Simulation summary

Crystal  Symmetry  System  Theory  Remark  Result
Na2CdSTe  P3m1  Zn substitutional on Cd, substitution level 1/9  PBEsol+D3(BJ)  doubtful: it includes the strain energy of another functional's geometry  substitution energy 0.11 eV
Nb2Te3  C2/m  -  PBEsol  -  mean distance from Te to its 4 nearest neighbours 2.809 Å